## Ag7Pd5(100) in #12, slab thickness = 12.9 Å
SevenNet-0 (machine-learned potential) results
surface energy: 1.19 J/m²

## CoFe2Mn2(11-20) in #160, slab thickness = 4.8 Å
MEAM (force field) results
surface energy: 1.93 J/m²

## Fe2MnNi2(0001) in #166, slab thickness = 4.0 Å
r2SCAN+rVV10 results
surface energy: 2.34 J/m²

## Ag5Al(10-10) in #164, slab thickness = 10.0 Å
r2SCAN+SOC results
remark: doubtful: it includes the strain energy of another functional's geometry
surface energy: 1.00 J/m²

## MgZrSe2 in P63/mmc, (10-10) surface, 9.6 Å film
GGA-PBEsol results
surface energy: 1.09 J/m²

## As2Sc3Se(001) in #71, slab thickness = 11.5 Å
HSE results
remark: doubtful: it includes the strain energy of another functional's geometry
surface energy: 1.65 J/m²

## AgMgZn2(100) in #119, slab thickness = 4.1 Å
r2SCAN+D3(BJ) results
surface energy: 1.12 J/m²

## Br2Cl4Cs2V(101) in #139, slab thickness = 11.9 Å
r²SCAN results
surface energy: 0.04 J/m²

## AlMg3Zn(110) in #12, slab thickness = 16.7 Å
r²SCAN results
surface energy: 0.77 J/m²

## Sb2SeY3(11-20) in #164, slab thickness = 6.4 Å
PET-OMAD-S (machine-learned potential) results
surface energy: 1.10 J/m²

## AgBiSn2(100) in #11, slab thickness = 7.9 Å
GGA-PBEsol results
surface energy: 0.46 J/m²

## Cu4Si in I4/m, (110) surface, 11.9 Å film
rev-vdW-DF2 results
remark: doubtful: it includes the strain energy of another functional's geometry
surface energy: 1.79 J/m²